Computed values

rubidium tetrachlorozincate (Rb2ZnCl4) (space group Pnma)
functional: r2SCAN+rVV10 shifted to the HSE06 gap
refractive index at long wavelengths: 1.63
electronic permittivity: 2.67
refractive index at 589 nm: 1.65
birefringence at long wavelengths: 0.018
birefringence at 589 nm: 0.019
Abbe number: 48

BaSnSiS4 (space group P21/m)
functional: r2SCAN+rVV10 shifted to the HSE06 gap
theoretical onset above band gap: 0.18 eV
onset of direct absorption at 10 per μm: 3.49 eV
direct absorption at 589 nm: 0.00 per μm
efficiency of an ideal solar cell 0.5 μm thick by direct absorption: 9.0 %

In3Pd12W (space group P4/mmm)
functional: DFT-r2SCAN
energy of formation: -0.38 eV per atom

Rb3IO5 (space group Cmcm)
functional: DFT-r2SCAN
energy above hull: 0.0 meV/atom
cohesive energy: 3.20 eV/atom
density: 4.40 g/cm³
formation energy with spin-orbit coupling: -1.228 eV/atom

SnNpLi2Br8 (space group P-1)
functional: r2SCAN+U
volume: 32.8 Å³ per atom

AlIn2Pd4La (space group R-3m)
functional: DFT-r2SCAN
interband ε2 (0.5 eV): 68
interband ε2 (0.75 eV): 41
interband ε2 (1 eV): 37
interband ε2 (1.25 eV): 20
interband ε2 (1.5 eV): 15
interband ε2 (2 eV): 6.6

TaYON2 (space group P1)
functional: r2SCAN shifted to the HSE06 gap
refractive index at long wavelengths: 2.68
electronic permittivity: 7.19
refractive index at 589 nm: 2.86
birefringence at long wavelengths: 0.161
birefringence at 589 nm: 0.214
Abbe number: 11

Pd6SrSi6 (space group Ibam)
functional: DFT-r2SCAN
energy of formation: -0.63 eV per atom

Sn4PdRh (space group P4/mmm)
functional: DFT-r2SCAN
width of hyperbolic range: 0.00 eV
mean interband ε2 from 800 to 2500 nm: 17

AgPm2KS4 (space group Cmcm)
functional: r2SCAN+rVV10
nearest neighbours (Ag–S): 2.51 Å
nearest neighbours (Pm–S): 2.81 Å
nearest neighbours (K–S): 3.09 Å

Ba2NpO10P2 (space group C2/m)
functional: r2SCAN+U
sizes of spin moments (with spin-orbit coupling, Np): 0.75 μB
net spin moment (with spin-orbit coupling): 0.94 μB per formula unit

Sc8C2N3 (space group C2/m)
functional: DFT-r2SCAN
electrons outside the atoms per formula unit: 1.94